First-principles data

Al5Zn2Ti (No. 12), under biaxial strain of -2% in the (010) plane | optPBE-vdW | N(E) within ~0.2 eV of E_F: 0.346 states/eV per atom
AgAlKFrCl6 (No. 216) | HSE06 hybrid DFT | mean atomic volume: 26.9 Å3/atom
SeO2 (No. 26), under biaxial strain of -2% in the (010) plane | GAM | average electron effective mass: 1.94 m_0
Ga2NP (R3m), at 8 GPa | sX-LDA | calculated band-gap energy: 0.00 eV
TiSe (No. 62) | LAK (remark: doubtful: it includes the strain energy of another functional's geometry) | formation energy: -1.08 eV atom⁻¹ [experiment: TiSe (phase not stated): formation enthalpy = -222 kJ/mol (298.15 K, provisional value, uncertainty 42 kJ/mol, phase homogeneity range uncertain, calorimetry)]
γ′-Ni3Al (Pm-3m), +1.6% uniaxial strain along [111] | AM05 (remark: doubtful: the smearing may have much effect on the result) | N(E) within ~0.2 eV of E_F: 1.183 states/eV per atom
SnAlTe3 (No. 162) | r²SCAN+D3(BJ) | formation energy: -0.27 eV atom⁻¹
BiNi6Sc (No. 123) | GGA-PBEsol | mean atomic volume: 12.8 Å3/atom
Ca2FeCuO4 (Cmmm) | TPSS (remark: doubtful: it includes the strain energy of another functional's geometry) | formation energy: -1.94 eV atom⁻¹
Li4CaSb2 (No. 166) | GGA-PBEsol | mean atomic volume: 21.2 Å3/atom
orthorhombic WO3 (No. 60), -3% (001) biaxial strain, out-of-plane dimension fixed | r²SCAN+rVV10+SOC | mean in-plane stress (negative in compression): -5.422 GPa
Nb2Na2Se3O (No. 156) | MACE-MPA-0 (machine-learned potential) (remark: without LO-TO splitting) | ω_max(Γ): 382 cm^-1
ZnNi4U (No. 216) | LDA+SOC | mean atomic volume: 12.5 Å3/atom
Ni3Ir3Hf2 (No. 47), under biaxial strain of +0.75% in the (010) plane | GGA-PBEsol | N(E) within ~0.2 eV of E_F: 0.853 states/eV per atom | E_strained − E_unstrained: 1.763 meV atom⁻¹ | mean in-plane stress (negative in compression): 2.648 GPa
HgCa2O3 (No. 71) | TM | mean atomic volume: 14.1 Å3/atom
CsNa2Bi (R-3m) | r2SCAN meta-GGA (remark: without LO-TO splitting) | ω_max(Γ): 172 cm^-1